First-principles data

## 1T-TiSe₂
RPA@r²SCAN results
energy of formation: -1.20 eV/atom

## MgCd2HgSe4 (space group P3m1)
PET-MAD-S 1.6+D3(BJ) (machine-learned potential) results
shear modulus (Hill average): 15.77 GPa
Young's modulus (Hill average): 42.82 GPa
elastic constant C11: 72.27 GPa
elastic constant C12: 41.22 GPa
elastic constant C13: 36.09 GPa
elastic constant C33: 79.83 GPa

## Mg₆HgO₇ (space group Immm)
DFT-PBEsol results
hole mass (harmonic mean over directions): 2.357 m_e
shear modulus (Hill average): 83.96 GPa
Young's modulus (Hill average): 213.0 GPa
Poisson's ratio (Hill average): 0.268
longitudinal speed of sound in a polycrystal: 7.048 km/s

## TiGe₃N₄O₂ (space group P1)
DFT-PBEsol results
remark: doubtful
hole mass (harmonic mean over directions): 4.622 m_e